| compound | symmetry | case | method | remark | result |
|---|---|---|---|---|---|
| W | Im-3m | in shear on (112) along [11-1], other stresses relaxed | r2SCAN | - | volume change (at 21% shear strain) 2.0 %; volume change (at 24.5% shear strain) 2.6 %; volume change (at 28% shear strain) 3.2 % |
| adsorbed CH₃CHOH on Ni(111) | - | - | rev-vdW-DF2 | this method missed its lab check | formation energy (against CH4(g), H2O(g) and H2(g)) 1.62 eV |
| gaseous Ga(vinyl) | - | name: vinylgallium | ωB97M-V//ωB97X-D3(BJ) | - | C 2p share of the orbital emptied by vertical ionization 30 %; Ga 4s share of the orbital emptied by vertical ionization 28 %; Ga 4p share of the orbital emptied by vertical ionization 26 %; H 1s share of the orbital emptied by vertical ionization 7 %; C 2s share of the orbital emptied by vertical ionization 6 %; share of the orbital emptied by vertical ionization that lies outside the free atoms' occupied shells 4 % |
| gaseous Y(tBu)Cl2 | - | - | PBE0-D3(BJ) | - | dipole moment 3.23 D; HOMO energy -6.22 eV; theoretical HOMO-LUMO gap 4.23 eV; zero-point energy 315.8 kJ/mol; standard entropy at 298 K 446 J/(mol K); harmonic wavenumber of the strongest infrared band 2968 cm-1 |
| gaseous BH2(OSiMe3) | - | name: (trimethylsiloxy)borane | ωB97X-D3(BJ) | - | zero-point energy 3.744 eV |
| W substituting for Si at the coincidence interface of Si-terminated CoSi2(111) with β-Si3N4(0001) | - | one solute atom per 0.49 nm², matched at 4:1 surface cells, rotated by 0°, Si3N4 strained by -1.2% and -1.2% | PBEsol | the same calculation in r2SCAN missed its lab check; an idealized interface, with no sites tried inside the Si3N4; the fracture surfaces are metastable | Rice-Wang change in the work of separation per solute atom (negative if embrittling) (solute on the CoSi2 fracture surface) -0.31 eV |
| amorphous SiO2 with 4.1 OH per nm² | - | H2 adsorbed on a full inhibitor layer of (diethylamino)trimethylsilane (bound by SiMe3(NEt2) + H* → SiC3H9* + C4H11N; 2.8 per nm²), 1.45 nm² cell | transition-state theory on r2SCAN+rVV10 | this method missed its lab check on layers' densities and losses; one patch of a glass that a learned potential made; the slab has a lower form | log10 of the prefactor of molecular desorption in s⁻¹ (250 °C) 11.1; log10 of the rate constant of molecular desorption in s⁻¹ (150 °C) 11.9; log10 of the rate constant of molecular desorption in s⁻¹ (250 °C) 11.8; log10 of the rate constant of molecular desorption in s⁻¹ (350 °C) 11.7; log10 of the rate constant of molecular desorption in s⁻¹ (450 °C) 11.6 |
| otherwise H-covered Si(001)-2×1, with one Sb atom just under the site | - | reaction Ge2H6(g) → GeH3* + GeH3* (dissociative adsorption) at the two atoms of one dimer (bare Si and bare Si), 2.36 nm² cell | r2SCAN+rVV10 | - | zero-point correction to the activation barrier (from the adsorbed state) -0.07 eV; zero-point correction to the transition-state energy (relative to the separated reactants) -0.05 eV; zero-point correction to the adsorption energy before reaction 0.02 eV; zero-point correction to the reaction energy (from the separated reactants to the product) 0.03 eV |
| H_i defect in amorphous In-Zn oxide, cation ratio In:Zn = 1:3 | - | charge +1, as a hydroxyl whose O is bonded to Zn at 2.02 Å, In at 2.23 Å, In at 2.50 Å, with the next O 1.64 Å from H | r2SCAN | a learned potential made the glass; this method's wavenumbers just missed their lab check | harmonic O-H stretch wavenumber 3086 cm-1; O-H bond length 0.993 Å; Bader charge of H 0.59 e |
| gas-phase dissociative electron attachment e⁻ + SnMe3(SiMe3) → SnMe2(SiMe3) + CH3⁻ | - | - | r2SCAN-D4//ωB97X-D3(BJ) | not checked against measurements | thermochemical threshold energy at 0 K 2.72 eV |
| Si–O bond cleavage in the silicon oxynitride cluster model SiF₃-OSi(NH₂)₃ by F⁻ in aqueous solution | - | 3 further explicit waters, etchant at 1 mol/L, an alternative to the lowest path found, associative path | ωB97M-V/C-PCM//B3LYP-D4 | this method missed its lab check; rough, as a constrained structure stands in for a saddle | Gibbs energy barrier at 25 °C (largest rise from the reactants or any minimum reached first) 53.7 kJ/mol |
| gas-phase dissociative electron attachment e⁻ + ScH(vinyl)2 → Sc(vinyl)2 + H⁻ | - | - | B2GP-PLYP-D3(BJ)//ωB97X-D3(BJ) | not checked against measurements | thermochemical threshold energy at 0 K 2.67 eV |
| amorphous In-Ga-Zn oxide (In:Ga:Zn = 5:1:6) | - | In atom (neighbours O at 2.05, 2.05 and 2.13 Å; nearest metal Zn at 3.32 Å; 1.98 Å from the defect) with the most spin in its sphere at an O vacancy (charge +1; the missing O was bonded to 2 In and 2 Zn; nearest metals In at 2.0 Å, Zn at 2.1 Å, In at 2.2 Å, Zn at 2.6 Å and Ga at 3.6 Å) | r2SCAN | a learned potential made the glass; this form is never the stable one in HSE06 | net s spin on the atom (in its PAW sphere) 0.128 electrons; net p spin on the atom (in its PAW sphere) 0.108 electrons; net d spin on the atom (in its PAW sphere) -0.002 electrons |
| InGaZnO₄ in the amorphous phase | - | metal with a share of the trapped electrons at an O vacancy holding one H (charge -1; with two electrons trapped on metals) | r2SCAN ΔSCF | not checked against measurements; a learned potential made the glass; without the cell's charged background, about 0.2 eV higher per unit of positive charge; some sites may ionize in a larger cell; some sites include a lasting rearrangement of the glass; most sites are probably less stable than at charge +1 | core-level Zn 2p binding-energy shift (relative to its element's mean in the defect-free film, mean over 19 sites where that is Zn) -0.05 eV; core-level Zn 2p binding-energy shift (relative to its element's mean in the defect-free film, lowest of 19 sites where that is Zn) -0.54 eV; core-level Zn 2p binding-energy shift (relative to its element's mean in the defect-free film, highest of 19 sites where that is Zn) 0.53 eV; core-level Zn 2p binding-energy shift (relative to its element's mean in the defect-free film, mean over the 3 sites where it's bonded to 2 O and 1 H) 0.38 eV; core-level Zn 2p binding-energy shift (relative to its element's mean in the defect-free film, mean over the 12 sites where it's bonded to 3 O) -0.14 eV; core-level Zn 2p binding-energy shift (relative to its element's mean in the defect-free film, mean over the 3 sites where it's bonded to 4 O) -0.24 eV |
| a 4-atom Ir cluster on Mo(110) | - | lowest flat-lying form | r2SCAN+rVV10 | - | shortest Ir-Ir distance within the cluster 2.72 Å; shortest distance to a surface Mo atom 2.43 Å; net Bader charge on the cluster -3.01 e; net Hirshfeld spin moment on the cluster 0.0 μB; adhesion energy against the free cluster frozen in this shape (positive if bound) 23.05 eV |
| atomic O adsorbed on hydroxylated hexagonal La2O3(0001), with 10.0 OH per nm² | - | coverage 0.83 per nm² | r2SCAN+rVV10 | one of several forms of this termination; the surface is metastable, as it has a lower form; a bond of the surface opens | shortest bond from adsorbate O to surface La 2.23 Å |